DFT results

With LAK on r2SCAN geometries, we obtain for an In atom (bonded to 5 O; to 6 O without the defect; 2.09 Å from the defect) at an O vacancy (charge 0; the missing O was bonded to 3 In and 1 Ga; nearest metals In at 1.5 Å, In at 2.1 Å, Ga at 2.5 Å, In at 2.8 Å and Ga at 3.5 Å) in amorphous InGaZnO4 (remark: such values missed their lab check, which had only other elements; a learned potential made the glass) a ¹¹⁵In quadrupolar coupling constant C_Q of 189 MHz.